Simulation summary

| Crystal | Case | Method | Remark | Result |
|---|---|---|---|---|
| near-interface V_N in a SiO2/Si3N4 stack | layer: amorphous Si3N4, distance from interface 2: 5.0 Å, bonded atoms: 3 Si | DFT (r2SCAN) | one site in one model; a metastable level in HSE06; the same calculation in HSE06 missed its lab check | Fermi level above the amorphous Si3N4 VBM at which charge states +1 and 0 have equal formation energy 1.24 eV |
| an N vacancy near the interface of amorphous Al2O3 on amorphous Si3N4 | 0.2 Å into the amorphous Si3N4 from interface 2, at a site bonded to 2 Al + 2 Si | DFT (r2SCAN) | one site in one model; a metastable level in HSE06; the defect moves or rebonds away from this site; includes a wider rearrangement of the stack; not converged with the cell's size; the same calculation in HSE06 missed its lab check | Fermi level above the amorphous Si3N4 VBM at which charge states +3 and +2 have equal formation energy 2.20 eV |
| N vacancy near the interface of Si3N4 deposited on the polar faces of Al0.25Ga0.75N | 0.8 Å into the Al0.25Ga0.75N from interface 2 (N-face (000-1) Al0.25Ga0.75N against Si3N4), site bonded to 3 Ga + 1 Si | hybrid DFT (HSE06) | one site in one model; this method missed its lab check | Fermi level above the amorphous Si3N4 VBM at which charge states +1 and 0 have equal formation energy 2.38 eV; Ec − E(+1/0), amorphous Si3N4 2.06 eV; defect transition level (0/-1) above EV of Al0.25Ga0.75N 3.00 eV; depth of the (0/-1) level below the Al0.25Ga0.75N conduction band minimum 0.72 eV; Fermi level above the amorphous Si3N4 VBM at which charge states 0 and -1 have equal formation energy 2.52 eV; Ec − E(0/-1), amorphous Si3N4 1.93 eV |